LDA predicts that a (100)-oriented surface of rutile RhO2 (11.2 Å thick film) has a work function of 6.8 eV.
PBE gives bismuth on the chromium site in BaCrO2 [P4/mmm] (1 in every 8 substituted) (remark: doubtful: the moment doesn't fit the electron count, so bands are partly filled on this k-mesh) a theoretical gap between filled and empty levels of 0.000 eV.
PET-OMAD-S (machine-learned potential) gives the (100) surface of WMoN2 [Imm2] (4.3 Å film) a surface energy of 2.3 J/m².
PBEsol gives InGaSb2 [Cm] a density of states within about 0.2 eV of the Fermi level of 0.381 states/eV per atom.